Simulation summary

layer of C adatoms on the Al-terminated (110) surface of Al3Ti, 1.4 nm² cell by rev-vdW-DF2 (remark: not checked against measurements) => mean formation energy per adsorbate (0.7 per nm², against CH4(g) and H2(g)) 2.13 eV
an adlayer of CH3CH(CH2)CH3 on Al/Ni-terminated NiAl(110), 0.94 nm² cell by optB88-vdW//rev-vdW-DF2 (remark: not checked against measurements; at best metastable in rev-vdW-DF2; a forced packing, past saturation) => mean formation energy per adsorbate (8.5 per nm², against CH4(g) and H2(g)) 5.63 eV
adsorption layer of N(CH3)2 on the (10-11) facet of epsilon-phase TaN with nitrogen termination, 1.12 nm² cell by rev-vdW-DF2 (remark: not checked against measurements; a forced packing, past saturation) => mean formation energy per adsorbate (6.3 per nm², against CH4(g), NH3(g) and H2(g)) 1.08 eV, mean formation energy per adsorbate (7.1 per nm², against CH4(g), NH3(g) and H2(g)) 1.56 eV
adlayer of Cp on Si-terminated tetragonal WSi2(112), 1.66 nm² cell by r2SCAN+rVV10//rev-vdW-DF2 (remark: not checked against measurements; the surface itself rearranges; at best metastable in rev-vdW-DF2; a forced packing, past saturation) => mean formation energy per adsorbate (5.4 per nm², against CH4(g) and H2(g)) 6.60 eV
C adlayer on the Ir(211) surface, 1.09 nm² cell by RPBE//rev-vdW-DF2 => mean formation energy per adsorbate (0.9 per nm², against CH4(g) and H2(g)) 1.58 eV, mean formation energy per adsorbate (3.7 per nm², against CH4(g) and H2(g)) 1.77 eV, mean formation energy per adsorbate (5.5 per nm², against CH4(g) and H2(g)) 1.92 eV
an adlayer of atomic Al on Al-terminated Al3Ta(110), 1.4 nm² cell by r2SCAN+rVV10//rev-vdW-DF2 (remark: not checked against measurements; lies above a mixture of thinner and denser layers in rev-vdW-DF2) => mean formation energy per adsorbate (15.1 per nm², against Al(s)) 0.05 eV
layer of Nb adatoms on the Si-terminated (10-12) surface of NbSi2, 1.53 nm² cell by RPBE//rev-vdW-DF2 (remark: not checked against measurements; the surface itself rearranges; at best metastable in rev-vdW-DF2; lies above a mixture of thinner and denser layers in rev-vdW-DF2; may be far too high, as forms that rebuild the surface were set aside) => mean formation energy per adsorbate (11.7 per nm², against Nb(s)) 0.27 eV
CHC(ads) on Ru(0001), 1.02 nm² cell by RPBE//rev-vdW-DF2 => mean formation energy per adsorbate (7.9 per nm², against CH4(g) and H2(g)) 3.41 eV
adlayer of acac on Al-terminated RuAl(100), 1.61 nm² cell, acac: acetylacetonate by RPBE//rev-vdW-DF2 (remark: not checked against measurements) => mean formation energy per adsorbate (0.6 per nm², against CH4(g), H2O(g) and H2(g)) 4.81 eV, mean formation energy per adsorbate (2.5 per nm², against CH4(g), H2O(g) and H2(g)) 4.66 eV, mean formation energy per adsorbate (3.1 per nm², against CH4(g), H2O(g) and H2(g)) 4.89 eV, mean formation energy per adsorbate (3.7 per nm², against CH4(g), H2O(g) and H2(g)) 5.40 eV, mean formation energy per adsorbate (5.0 per nm², against CH4(g), H2O(g) and H2(g)) 6.23 eV
CH3C adlayer on the Si-terminated (10-11) surface of hexagonal MoSi2, 1.07 nm² cell by rev-vdW-DF2 (remark: not checked against measurements) => mean formation energy per adsorbate (0.9 per nm², against CH4(g) and H2(g)) 1.63 eV, mean formation energy per adsorbate (2.8 per nm², against CH4(g) and H2(g)) 1.66 eV, mean formation energy per adsorbate (3.7 per nm², against CH4(g) and H2(g)) 1.72 eV, mean formation energy per adsorbate (5.6 per nm², against CH4(g) and H2(g)) 1.79 eV, mean formation energy per adsorbate (6.6 per nm², against CH4(g) and H2(g)) 1.86 eV
SiCl adlayer on Si-terminated C54-TiSi2(111), 1.36 nm² cell by optB88-vdW//rev-vdW-DF2 (remark: not checked against measurements; the surface itself rearranges) => mean formation energy per adsorbate (2.9 per nm², against SiH4(g), HCl(g) and H2(g)) -1.19 eV, mean formation energy per adsorbate (4.4 per nm², against SiH4(g), HCl(g) and H2(g)) -1.17 eV, mean formation energy per adsorbate (8.8 per nm², against SiH4(g), HCl(g) and H2(g)) -1.06 eV, mean formation energy per adsorbate (10.3 per nm², against SiH4(g), HCl(g) and H2(g)) -0.93 eV
an adlayer of Me-amd on Si-terminated CoSi2(111), 1.49 nm² cell, Me-amd: N,N'-dimethylacetamidinate by RPBE//rev-vdW-DF2 (remark: not checked against measurements) => mean formation energy per adsorbate (0.7 per nm², against CH4(g), NH3(g) and H2(g)) 4.96 eV, mean formation energy per adsorbate (1.3 per nm², against CH4(g), NH3(g) and H2(g)) 5.24 eV, mean formation energy per adsorbate (2.0 per nm², against CH4(g), NH3(g) and H2(g)) 5.38 eV, mean formation energy per adsorbate (2.7 per nm², against CH4(g), NH3(g) and H2(g)) 5.55 eV, mean formation energy per adsorbate (3.4 per nm², against CH4(g), NH3(g) and H2(g)) 5.83 eV
an adlayer of CH3O on Mo(321), 1.11 nm² cell by optB88-vdW//rev-vdW-DF2 (remark: a forced packing, past saturation) => mean formation energy per adsorbate (12.6 per nm², against CH4(g), H2O(g) and H2(g)) 0.16 eV
CH3O adlayer on the Al-terminated γ-TiAl(110) surface, 1.37 nm² cell by RPBE//rev-vdW-DF2 (remark: not checked against measurements; the surface itself rearranges) => mean formation energy per adsorbate (7.3 per nm², against CH4(g), H2O(g) and H2(g)) 0.64 eV
Me-amd overlayer on the Ni(111) surface, 1.32 nm² cell, Me-amd: N,N'-dimethylacetamidinate by rev-vdW-DF2 (remark: not checked against measurements; a forced packing, past saturation) => mean formation energy per adsorbate (4.5 per nm², against CH4(g), NH3(g) and H2(g)) 4.34 eV
an adlayer of acac on Al/Sc-terminated Al3Sc(111), 2.03 nm² cell, acac: acetylacetonate by RPBE//rev-vdW-DF2 (remark: not checked against measurements; the surface itself rearranges) => mean formation energy per adsorbate (3.4 per nm², against CH4(g), H2O(g) and H2(g)) 5.84 eV
an adlayer of IrCp on Si-terminated IrSi(011) (axes b < a < c), 1.57 nm² cell by RPBE//rev-vdW-DF2 (remark: not checked against measurements) => mean formation energy per adsorbate (4.4 per nm², against Ir(s), CH4(g) and H2(g)) 7.25 eV
adlayer of Cp on Si-terminated MnP-type RhSi(011) (axes b < a < c), 1.58 nm² cell by RPBE//rev-vdW-DF2 (remark: not checked against measurements) => mean formation energy per adsorbate (0.6 per nm², against CH4(g) and H2(g)) 6.45 eV, mean formation energy per adsorbate (1.3 per nm², against CH4(g) and H2(g)) 6.59 eV, mean formation energy per adsorbate (1.9 per nm², against CH4(g) and H2(g)) 6.65 eV, mean formation energy per adsorbate (2.5 per nm², against CH4(g) and H2(g)) 6.62 eV, mean formation energy per adsorbate (3.2 per nm², against CH4(g) and H2(g)) 6.71 eV, mean formation energy per adsorbate (3.8 per nm², against CH4(g) and H2(g)) 6.82 eV
CHC(ads) on Rh(111), 1.01 nm² cell by rev-vdW-DF2 (remark: the surface itself rearranges) => mean formation energy per adsorbate (4.0 per nm², against CH4(g) and H2(g)) 2.53 eV, mean formation energy per adsorbate (5.0 per nm², against CH4(g) and H2(g)) 2.65 eV, mean formation energy per adsorbate (6.0 per nm², against CH4(g) and H2(g)) 2.72 eV, mean formation energy per adsorbate (7.0 per nm², against CH4(g) and H2(g)) 2.85 eV, mean formation energy per adsorbate (7.9 per nm², against CH4(g) and H2(g)) 3.07 eV, mean formation energy per adsorbate (8.9 per nm², against CH4(g) and H2(g)) 3.22 eV
adsorbed layer of CH3O on Si-terminated TaSi2(10-12), 1.53 nm² cell by r2SCAN+rVV10//rev-vdW-DF2 (remark: not checked against measurements; the surface itself rearranges; lies above a mixture of thinner and denser layers in rev-vdW-DF2) => mean formation energy per adsorbate (7.9 per nm², against CH4(g), H2O(g) and H2(g)) 0.20 eV
adsorbed OH on the Ni/Si-terminated (111) surface of NiSi, 1.16 nm² cell by RPBE//rev-vdW-DF2 (remark: not checked against measurements; the surface itself rearranges; lies above a mixture of thinner and denser layers in rev-vdW-DF2; may be far too high, as forms that rebuild the surface were set aside) => mean formation energy per adsorbate (13.0 per nm², against H2O(g) and H2(g)) -0.37 eV
an adlayer of atomic I on Co/Si-terminated CoSi(100), 1.17 nm² cell by rev-vdW-DF2 (remark: not checked against measurements) => mean formation energy per adsorbate (6.0 per nm², against I2(g)) -1.43 eV, mean formation energy per adsorbate (6.8 per nm², against I2(g)) -1.29 eV, mean formation energy per adsorbate (8.5 per nm², against I2(g)) -1.06 eV
adsorbed CN on the Hf/N-terminated (100) surface of HfN, 1.03 nm² cell by optB88-vdW//rev-vdW-DF2 (remark: not checked against measurements) => mean formation energy per adsorbate (8.8 per nm², against CH4(g), NH3(g) and H2(g)) 1.90 eV, mean formation energy per adsorbate (11.7 per nm², against CH4(g), NH3(g) and H2(g)) 2.46 eV
atomic O adsorbed on Si-terminated PtSi(011) (axes b < a < c), 1.58 nm² cell by rev-vdW-DF2 (remark: not checked against measurements; the surface itself rearranges) => mean formation energy per adsorbate (5.1 per nm², against O2(g)) -3.00 eV
Cl-covered Ti5Si3(0001) surface with Si/Ti termination (atomic Cl adlayer), 1.44 nm² cell by r2SCAN+rVV10//rev-vdW-DF2 (remark: not checked against measurements; the surface itself rearranges; run without spin, with rev-vdW-DF2's change with spin added; the program warned about an electronic state) => mean formation energy per adsorbate (9.7 per nm², against Cl2(g)) -2.25 eV
Si-terminated HfSi(210) (lattice parameters b < c < a) covered with atomic bromine, 1.07 nm² cell by optB88-vdW//rev-vdW-DF2 (remark: not checked against measurements) => mean formation energy per adsorbate (7.5 per nm², against Br2(g)) -1.92 eV, mean formation energy per adsorbate (8.4 per nm², against Br2(g)) -1.78 eV, mean formation energy per adsorbate (9.4 per nm², against Br2(g)) -1.61 eV
Cu(111) bearing a layer of Cu adatoms, 0.9 nm² cell by rev-vdW-DF2 (remark: not checked against measurements; lies above a mixture of thinner and denser layers in rev-vdW-DF2) => mean formation energy per adsorbate (20.0 per nm², against Cu(s)) 0.20 eV
B adlayer on the Co(0001) surface, 0.85 nm² cell by optB88-vdW//rev-vdW-DF2 (remark: not checked against measurements; at best metastable in rev-vdW-DF2; lies above a mixture of thinner and denser layers in rev-vdW-DF2; may be far too high, as forms that rebuild the surface were set aside) => mean formation energy per adsorbate (14.1 per nm², against BH3(g) and H2(g)) -0.91 eV
adsorbed OH on the Al/Co-terminated (110) surface of CoAl, 0.91 nm² cell by RPBE//rev-vdW-DF2 (remark: not checked against measurements; the surface itself rearranges) => mean formation energy per adsorbate (17.6 per nm², against H2O(g) and H2(g)) -0.18 eV
F-covered RhAl(110) surface with Al/Rh termination (atomic F adlayer), 1.01 nm² cell by optB88-vdW//rev-vdW-DF2 (remark: not checked against measurements; the surface itself rearranges) => mean formation energy per adsorbate (9.9 per nm², against F2(g)) -3.67 eV
adsorbed layer of SiF on Si-terminated Mo3Si(110), 1.35 nm² cell by rev-vdW-DF2 (remark: not checked against measurements; at best metastable in rev-vdW-DF2; a forced packing, past saturation) => mean formation energy per adsorbate (14.0 per nm², against HF(g), SiH4(g) and H2(g)) -1.04 eV
an adlayer of CH on Pt(111), 1.29 nm² cell by optB88-vdW//rev-vdW-DF2 => mean formation energy per adsorbate (0.8 per nm², against CH4(g) and H2(g)) 0.64 eV, mean formation energy per adsorbate (2.3 per nm², against CH4(g) and H2(g)) 0.70 eV, mean formation energy per adsorbate (4.7 per nm², against CH4(g) and H2(g)) 0.88 eV, mean formation energy per adsorbate (7.0 per nm², against CH4(g) and H2(g)) 1.12 eV, mean formation energy per adsorbate (14.8 per nm², against CH4(g) and H2(g)) 1.75 eV